Calculated properties

DD-PBE0 on HSE06 geometries gives the complex formed by a silicon-for-arsenic substitution and a vacant gallium site (Si_As–Va_Ga) in zinc-blende GaAs (charge -1, spin 1/2, about Cs symmetry, nucleus: As with 4 Ga at 2.45 to 2.47 Å, 4.0 Å from the atom with the most spin) (remark: this charge is never the stable one) an eQV_zz/h at the ⁷⁵As nucleus of 15.6 MHz and a net unpaired spin inside the atomic Voronoi polyhedron of 0.040 electrons.